DFT results

| formula | symmetry | case | method | remark | net magnetic moment [μB per atom] |
|---|---|---|---|---|---|
| Heusler MnCo2Si | Fm-3m, no. 225 | (110) surface plane, film 3.9 angstroms in thickness | DFT (PBEsol) | - | 1.12 |
| orthorhombic gadolinium scandium oxide | Pnma, no. 62 | (100) surface plane, film 5.8 angstroms in thickness | DFT (PBE) | - | 1.40 |
| orthorhombic HfWVIrO8 | Pmmm, no. 47 | - | DFT-LDA | - | 0.12 |
| tetragonal TiBrCl | P4/nmm, no. 129 | (100) surface plane, film 6.9 angstroms in thickness | DFT (PBEsol) | - | 0.67 |
| CdCl2-type NiCl2 | R-3m | sheet, 4 layers | DFT (PBE) | - | 0.67 |
| hexagonal Fe6PtNi | P-6m2, no. 187 | - | revTPSS | - | 2.20 |
| tetragonal Fe2Co2PtNi | P4/mmm, no. 123 | (110) surface plane, film 4.1 angstroms in thickness | DFT (PBEsol) | - | 1.81 |
| cubic WCo2 | Fd-3m, no. 227 | - | DFT (PBEsol) | - | 0.11 |
| TiCo | Pm-3m | (110) surface, 12.5 Å film | DFT (PBEsol) | doubtful | 0.10 |
| Cd2FeCoBr8 | - | nanosheet | hybrid DFT (HSE06) | - | 0.58 |
| orthorhombic NbMnP | Pnma, no. 62 | - | DFT (r2SCAN) | - | 0.54 |
| NiAl2O4 | Fd-3m | - | DFT (PBEsol) | - | 0.29 |
| CdCl2-type cobaltous chloride | - | nanosheet, 1-layer-thick film | rev-vdW-DF2 | - | 1.00 |
| monoclinic Co3Pd4 | C2/m, no. 12 | (100) surface plane, film 5.2 angstroms in thickness | DFT (PBEsol) | - | 1.06 |
| cubic BaSrNiWO6 | F-43m, no. 216 | - | PBEsol+U | - | 0.20 |
| tetragonal lithium iron dioxide | I41/amd, no. 141 | (001) surface plane, film 6.1 angstroms in thickness | DFT (PBEsol) | - | 0.97 |